First-principles data

Task: estimate the r²SCAN+rVV10 result for a vacuum-separated Hf$_{0.5}$Zr$_{0.5}$O$_2$ (011) slab containing 8 cation layers and constructed from the monoclinic structure (space group P21/c) (ordered in alternate Hf and Zr planes, both in-plane lattice constants strained by +3%, zero adsorbate coverage) (remark: not checked against measurements; the k-mesh can miss a band edge).
Answer: electron affinity from the bulk band edge for the surface with the higher vacuum level 2.04 eV and E$_{vac}$ − E$_{CBM}$(bulk) at the face with the lower vacuum level 1.96 eV

Task: estimate the r²SCAN+rVV10 result for an isolated HfO$_2$(111) slab of 5 cation planes constructed from the rhombohedral R3 phase (positive termination with F⁻ attached, negative termination with O substituted by F, 1 of each per 44 Å² in-plane cell, indices in the 5.1 × 5.1 × 5.1 Å basis) (remark: not checked against measurements; it may have no barrier to the lower form; only metastable; the k-mesh can miss a band edge).
Answer: χ (bulk CBM, P⁺ surface) 3.35 eV and electron affinity from the bulk CBM at the negative polar surface 2.80 eV

Q: What does one-shot HSE06 on r²SCAN+rVV10 orbitals and geometries give for an antipolar Pbca ZrO$_2$ (001) slab in vacuum (8 cation layers) (clean slab, indexed to a 10.1 × 5.3 × 5.1 Å bulk cell) (remark: not checked against measurements; the k-mesh can miss a band edge)?
A: The EA (bulk band edge, mean of both faces) is 2.39 eV.